Computed values

1. Sn2ZrHfO8 in Pm: PBE theoretical minimum direct band gap 2.787 eV
2. ordered Sn0.5Si0.5O2 in Pmma: PBEsol theoretical minimum direct band gap 2.120 eV
3. hexagonal K3Sb: GW (G0W0 from PBE) theoretical minimum direct band gap 0.776 eV [measured: band gap 1.1 eV (hexagonal, n-type photocathode)]
4. 4H diamond (C) in P63/mmc, under uniaxial strain of -0.8% in the [0001] direction: GW (G0W0 from PBEsol) theoretical minimum direct band gap 6.947 eV [measured: unstrained C (diamond, Fd-3m): smallest direct gap 7.3 eV (298 K)]